DFT results

Compound & Space group & Case & Theory & Remark & Result \\
\hline
Sc6SbSe3 & #11 & - & r2SCAN & - & density 4.66 g/cm³; energy above competing phases 94 meV/atom; cohesive energy 4.71 eV/atom; states at Fermi level 0.61 per eV per atom \\
Cs9K3Mn2W4O24 & #1 & - & r²SCAN+U & - & density 4.70 g/cm³; energy above competing phases 25 meV/atom \\
Si2SeS3 & #14 & - & r2SCAN & - & density 2.38 g/cm³; energy above competing phases -1 meV/atom; cohesive energy 4.16 eV/atom \\
Hf3Ta2Si3N & P63/mcm & (10-11) surface & r2SCAN & - & work function 3.74 eV \\
Ni6SiTe2 & #107 & - & r²SCAN+rVV10, with faces that a learned potential relaxed and DFT didn't & - & formation energy of a 5 nm particle, from slabs that a learned potential relaxed and DFT didn't -0.143 eV per atom \\
Mn2InN & Cmcm & - & r2SCAN & - & energy of formation -0.31 eV per atom \\
(001) AgAlS2 surface & #115 & - & r²SCAN+rVV10 & may be polar & surface energy 1.40 J/m² \\
CuAsTe & #62 & compare: mixture & LDA & - & volume in LDA 23.43 Å³ per atom; formation energy in LDA 0.003 eV per atom \\
Ba4Sr12LaAsS16 & #139 & spin polarization neglected & r²SCAN+rVV10 & - & energy of formation -2.41 eV per atom \\
Al2TeO6 & P321 & - & r2SCAN & - & shear modulus 130 GPa; Young's modulus 324 GPa \\
NiPd4 & #87 & - & r2SCAN & - & largest atomic moment 1.24 μB; magnetisation 0.40 T; size of the spin polarisation at Fermi level 75 %; lead of parallel spins over the best other order 69 meV per magnetic atom \\
Ni2SbTe & #164 & - & r2SCAN & - & bulk modulus 114 GPa \\
Zr2Ge2SbTe & Pmma & - & r2SCAN & - & density 7.44 g/cm³; energy above competing phases 15 meV/atom; cohesive energy 4.75 eV/atom; states at Fermi level 0.29 per eV per atom \\
Nd3SiTe2 & #71 & - & r²SCAN+rVV10 & - & energy of formation -1.48 eV per atom \\
InPaO4 & #88 & neutral missing O atom & r2SCAN & - & change of the net moment by a vacancy 0.00 μB \\
AgV2F7 & #2 & - & HSE06 & - & calculated least direct gap 2.48 eV \\